Simulation summary

1. Sc2Fe3Al [P63/mmc], (10-11) surface, ending in half a plane of Al over ScFe: r2SCAN meta-GGA magnetic moment within the atomic spheres of the uppermost Fe atoms 2.77 μ_B
2. beta-beryllia, V_O center, in the growth limit that most favours this defect: r2SCAN with HSE06 band edges (remark: further charges may be stable) E_form at the VBM (q = +2) -5.99 eV, E_form at the VBM (q = +1) -2.17 eV, E_form at the VBM (q = 0) 1.93 eV, E_form at the VBM (q = -1) 10.25 eV, E_form at the VBM (q = -2) 18.11 eV
3. V (vanadium) [Pmma, No. 51], (110) surface plane, outermost layer a half-occupied layer of V, subsurface V: r2SCAN meta-GGA V surface-atom displacement along the outward normal, referenced to the slab center -0.28 angstrom
4. pyrochlore Y2Ge2O7 [Fd-3m], Zr on Y's site, in the growth that favours it most: r2SCAN with HSE06 band edges (remark: further charges may be stable) E_form at the VBM (q = +1) -2.77 eV, E_form at the VBM (q = 0) 1.74 eV
5. BiCuSe2 [Pnma], (100) surface, ending in Se over Se and Bi, from the bulk band edges: r2SCAN+rVV10 E_vac − E_CBM 3.90 eV
6. Cu3SnF8 [C222, No. 21], (110) surface plane, outermost layer a half-occupied layer of Cu, subsurface F: r2SCAN meta-GGA tensile surface stress τ averaged over in-plane directions -0.6 N/m
7. MnP-type MoAs [Pnma], (100) surface, ending in As over Mo: r2SCAN meta-GGA As surface-atom displacement along the outward normal, referenced to the slab center 0.05 angstrom
8. Ir4Ge5 [P-4c2, No. 116], (104) surface plane, outermost layer Ge, subsurface Ge and Ge and, on the other side, outermost layer 2 Ge, subsurface Ge: r2SCAN meta-GGA average surface energy of the two slab faces 1.47 J m⁻², mean direction-averaged surface stress (tensile positive) 1.0 N/m
9. anti-K2NiF4-type K4OBr2, (101) surface plane, outermost layer a half-occupied layer of K, subsurface Br: r2SCAN+rVV10 tensile surface stress τ averaged over in-plane directions -0.2 N/m
10. C3H12NNaO8P2 [P-1, No. 2], F_O center, chemical potentials from equilibrium with the compound's decomposition products, position 2i, (x, y, z) = (0.36, 0.3, 0.97): r2SCAN+rVV10 with HSE06 band edges E_form at the VBM (q = +1) -2.20 eV, E_form at the VBM (q = -1) 4.26 eV
11. Ta9VO25 [I-4, No. 82], Fe_Ta center, 8g site at (0.12, 0.68, 1.0): r2SCAN with HSE06 band edges (remark: further charges may be stable) charge-state transition level (-3/-2) referenced to the VBM 3.55 eV, charge-state transition level (-3/-2) under the CBM 0.50 eV
12. FrFeP [C2/m, No. 12]: r2SCAN+rVV10 relaxation strain of the exfoliated layer 0.0 %, interlayer d-spacing of the bulk 12.30 angstrom, shortest interlayer contact distance d_min 5.41 angstrom
13. Zr3Cu4Si6 [I4/mmm], (001) surface, ending in half a plane of Si over 2 Cu: r2SCAN meta-GGA work function Φ 5.09 eV
14. CaZrSi2O7 [C2], Al on Si's site: r2SCAN with HSE06 band edges PL FWHM (300 K, electron capture, initial charge 0) 0.71 eV
15. Y2GaTe [Cmcm, No. 63], (101) surface plane, outermost layer Y2GaTe, subsurface Y2GaTe: r2SCAN+rVV10 Ga surface-atom displacement along the outward normal, referenced to the slab center -0.14 angstrom, Y surface-atom displacement along the outward normal, referenced to the slab center -0.16 angstrom, Te surface-atom displacement along the outward normal, referenced to the slab center 0.29 angstrom
16. D8m pentatungsten trisilicide, Ga in dilute solid solution: r2SCAN meta-GGA (remark: it replaces Si; with a chemical potential of -0.47 eV for the replaced atom) solution enthalpy referenced to the pure solute element 0.15 eV
17. gamma2-Mn5Al8, (10-11) surface plane, outermost layer 2 Al, subsurface 3 Al: r2SCAN meta-GGA work function Φ 4.36 eV
18. hexagonal lanthanum(III) oxide [P-3m1, No. 164], nearest-neighbor Si_La–Si_La pair: r2SCAN meta-GGA (remark: the host may rearrange around Si_La–Si_La(-2)) charge-state transition level (-2/0) referenced to the VBM 3.94 eV
19. RbNaS [P4/nmm, No. 129], V_S center, in the growth limit that most favours this defect: r2SCAN+rVV10 with HSE06 band edges (remark: further charges may be stable) formation energy (E_F = E_g/2) 0.08 eV
20. Sr2SiTe2S2 [P21/m, No. 11], (001) surface plane, outermost layer Sr, subsurface Te and 2 S, from the bulk band edges: HSE06 hybrid DFT E_vac − E_CBM 2.08 eV
21. double perovskite Sr2ScTaO6 [P21/c, No. 14], Mg_Sc center: r2SCAN with HSE06 band edges (remark: further charges may be stable) number of unpaired electrons in the +1 charge state 0.00, number of unpaired electrons in the 0 charge state 1, number of unpaired electrons in the -1 charge state 0.00
22. Ta2O3(TeO3)2 [P21/c, No. 14], substitutional vanadium impurity at the tantalum site, atomic position 4e: 0.37, 0.0, 0.6: r2SCAN with HSE06 band edges (remark: further charges may be stable) number of unpaired electrons in the +3 charge state 1, number of unpaired electrons in the +1 charge state 1, number of unpaired electrons in the 0 charge state 0.00, number of unpaired electrons in the -1 charge state 1, number of unpaired electrons in the -2 charge state 2, number of unpaired electrons in the -4 charge state 2
23. orthorhombic tantalum(V) nitride, F_N center, 8f (0, 0.05, 0.12), at equilibrium with the competing phases the host would decompose into: r2SCAN with HSE06 band edges (remark: further charges may be stable) formation energy (E_F = E_g/2) -1.18 eV
24. T-yttrium tantalate, Cl_O center: r2SCAN with HSE06 band edges (remark: further charges may be stable) number of unpaired electrons in the +1 charge state 0.00, number of unpaired electrons in the 0 charge state 1